Task: estimate the r²SCAN result for Pd on Ti's site in amorphous TiB2 (mean over sites) (remark: not checked against measurements; a learned potential made the glass; some hops differ from the host atom's; sites were chosen for an easy hop of the host's atom).
Answer: solute–vacancy binding energy for an adjacent Ti vacancy (positive = attraction) 0.03 eV

Q: What does r²SCAN give for Cl on O's site in amorphous In-Ga oxide (In:Ga = 1:1) (charge +1, as a chloride ion, with Cl bonded to Ga at 2.33 Å, Ga at 2.35 Å) (remark: a learned potential made the glass)?
A: The highest harmonic vibrational frequency of the defect atoms (host fixed) is 288 cm⁻¹ and the Bader effective charge of that Cl is -0.66 e.

Q: What does r²SCAN-D4//ωB97X-D3(BJ) give for the gas-phase dissociative electron attachment e⁻ + V(NtBu)H3 → V(NtBu)H2 + H⁻ (remark: not checked against measurements; the double hybrid and the other functionals disagree)?
A: The thermochemical threshold at 0 K is 1.74 eV.

Q: What does transition-state theory on RPBE//r²SCAN+rVV10 give for the etch step (*O)3Si(OH) + HF(g) + H2O(g) → (*O)3SiF + H2O(g) + H2O(g) (HF replacing OH, with H2O as the proton's relay) on α-quartz SiO2(10-10) with 7.6 vicinal silanols per 100 Å² (1.31 nm² cell) (remark: r2SCAN+rVV10 missed its lab check on barriers; the saddle may be that of another motion)?
A: The log10 k (k in s⁻¹, reaction from the adsorbed state, 25 °C) is -12.7, the log10 k (k in s⁻¹, reaction from the adsorbed state, 250 °C) is -1.5 and the log10 k (k in s⁻¹, reaction from the adsorbed state, 600 °C) is 4.5.

Q: What does r²SCAN give for the recoil ejection of HfF3 from the surface of fluorinated monoclinic HfO2(001) with 7.6 bridging F per nm², then modified by replacing O with 2 F at 0.9 per nm² (kick along the outward normal to the group HfF3 as a whole with ligands that it shared with its neighbours, which has 4 Hf-O and 3 F-Hf bonds to the surface and whose Hf lies 2.30 Å below the highest atom, 1.06 nm² cell at 0 K)?
A: The mean Bader charge ⟨q_O⟩ of its bonding partners before the recoil is -1.31 e.

Task: estimate the RPBE//rev-vdW-DF2 result for the reaction Al(Me-amd)(C2H5)2* → Al(C2H5)2* + Me-amd* on Al-terminated NiAl(100) (Me-amd: N,N'-dimethylacetamidinate) (remark: a bond is so stretched that an adsorbate may be little more than its pieces).
Answer: Ea from the adsorbed reactant 0.60 eV

Q: What does r²SCAN give for an In atom (bonded to 6 O at 2.07 to 2.46 Å) in a-InZnO (In:Zn = 2:1) (defect-free, quenched sample 7) (remark: such values missed their lab check, which had only other elements; a learned potential made the glass; the sign means little, as η is near 1)?
A: The quadrupole coupling constant C_Q of ¹¹⁵In is 299 MHz and the quadrupole asymmetry parameter η is 0.99.

Task: estimate the ωB97M-V/C-PCM//B3LYP-D4 result for F⁻-induced Ti–O bond scission in the TiO2 model cluster Ti(OH)3-OTi(OH)3 in water (4 further explicit waters, etchant at 1 mol/L, a path on which the metal first binds the new group) (remark: this method missed its lab check; the change with temperature is unreliable; the metal has fewer neighbors than in many solids, so may react far more easily than its film; the metal may hold too few waters; ωB97M-V's barriers on metals are below measured ones; forms with a further bridge, which can be much lower, were left out).
Answer: log10(k_Eyring/s⁻¹) per bond at 80 °C with 1 mol/L etchant 6.8